Within r2SCAN+rVV10, a surface O atom (bonded to 3 Ti, and to Mo of the adsorbate; 0.1 Å above the adsorbate-free surface's top heavy atom) beside reacted Mo(NMe2)4 (turned into C8H27MoN4 (with H3 from the slab, on O)) on TiN(111), with a full layer of O in the places of the next N, and H on one O in three (coverage 1.08 per nm²) (remark: an idealized termination; other products may be lower) is found to have a shortest bond length O-Ti of 2.09 Å, a longest bond length O-Ti of 2.15 Å and a bond length O-Mo (to the adsorbate) of 2.15 Å.